First-principles data

r2SCAN run on Sc3AlN4 (P4/mmm) finished: second-order elastic constant C33 = 418.8 GPa, second-order elastic constant C44 = 190.8 GPa, polycrystalline Poisson's ratio ν (Hill average) = 0.189, longitudinal sound speed in the polycrystalline material = 10.30 km s⁻¹, aggregate shear-wave velocity VS = 6.379 km s⁻¹, Debye temperature from elastic constants = 947.7 K
MACE-MPA-0 (machine-learned potential) run on IrCo₂NiSi₈ (#12) finished: polycrystalline shear modulus in the Voigt-Reuss-Hill approximation = 52.25 GPa, Young's modulus (Voigt–Reuss–Hill average) = 142.7 GPa, polycrystalline Poisson's ratio ν (Hill average) = 0.366, longitudinal sound speed in the polycrystalline material = 6.421 km s⁻¹, aggregate shear-wave velocity VS = 2.952 km s⁻¹, Debye temperature from elastic constants = 413.9 K
LDA run on SmTe (P63/mmc), started as NiAs type finished: heat of formation = -1.6 eV per atom
PBE run on low clinoenstatite MgSiO₃ finished: electron effective mass m* = 0.42 m_0
LDA run on CoPt3Ni2Si3 (P3m1) finished: mean density of states in a window of roughly ±0.2 eV centred on EF = 0.455 states/eV per atom
LAK run on NbMoPt4Si6 (Pm), -1.5% uniaxial strain along [010] finished: mean density of states in a window of roughly ±0.4 eV centred on EF = 0.222 states/eV per atom, E(ε) − E(0) = 2.260 meV/atom, uniaxial tensile stress (negative in compression) = -3.058 GPa
vdW-DF-C09 run on CoPt2NiGe4 (Pm), +0.8% uniaxial strain along [100] finished: V/N = 15 Å³ per atom
r2SCAN run on WMoSe₃Te, 2D sheet (remark: doubtful) finished: electron affinity χ = 4.1 eV
rev-vdW-DF2 run on GeBiSbTe4 (R3m), +4.5% shear strain between [1-100] and [11-20] finished: average nearest-neighbor distance ⟨dNN⟩ = 2.986 angstrom, minimum first-shell distance around Sb = 3.010 angstrom, longest Sb–neighbour distance in the first coordination sphere = 3.181 angstrom
PBEsol run on LiMgN (#62), (100) biaxial strain, ε = -3% finished: longest Mg–neighbour distance in the first coordination sphere = 2.161 angstrom, strain component in the direction normal to (100) = 1.663 %
PBEsol run on NiSi (#225) finished: DOS at the Fermi level = 0.594 states/eV per atom, average Fermi velocity = 7.991 10⁵ m/s, energy difference ΔE with respect to the Pnma phase = 553.0 meV/atom
PBEsol run on AuHgPbAs₂ (#8) finished: mean first-shell distance ⟨R⟩ for the As site = 2.537 angstrom